DFT results

When RhB [P63/mmc] is calculated with RPBE (remark: not checked against measurements), the G/A (ballistic) across (0001) is 0.479 ×10¹⁵ S/m², the G/A (ballistic) across (10-10) is 0.347 ×10¹⁵ S/m², the G/A (ballistic) across (11-20) is 0.354 ×10¹⁵ S/m², the G/A (ballistic) across (10-11) is 0.413 ×10¹⁵ S/m² and the average Sharvin conductance per unit area over all plane orientations is 0.406 ×10¹⁵ S/m².

We ran DFT (PBEsol) on polar o-Hf0.5Zr0.5O2 with 3.12% of the cations replaced by Mg and 1.56% of the O sites left vacant as compensation (film orientation (001), biaxial strain -1%, alloy model: one Zr16Hf15MgO63 SQS, domain state: single, tensor axes: 1 = long axis, 3 = P direction from the fluorite reference) (remark: not checked against measurements) and found that its C44 is 82 GPa, its C55 is 85 GPa and its C66 is 124 GPa.